{"formula": "interstitial O atom in the vicinity of the a-HfO2/a-InGaZn4O7 interface", "case": "7.1 Å into the amorphous InGaZn4O7 from interface 1, bonded to 1 In + 1 O + 1 Zn at charge 0, bonded to 1 Ga + 1 In + 1 Zn at charge -2", "xc": "TASK", "remark": "one site in one model; the glass itself may hold the carrier; the defect moves or rebonds away from this site; not converged with the cell's size; the same calculation in HSE06 missed its lab check", "(0/-2) charge transition level above the a-InGaZn4O7 VBM [eV]": 0.56}
{"formula": "V_O + H near the interface of a-Al2O3 on a-InGaZn4O7", "case": "1.9 Å into the amorphous Al2O3 from interface 1", "xc": "HSE", "remark": "one site in one model; one charge is only metastable; the passivant doesn't stay bonded at the defect; this method missed its lab check", "(+3/+1) charge transition level above the a-InGaZn4O7 VBM [eV]": 2.87}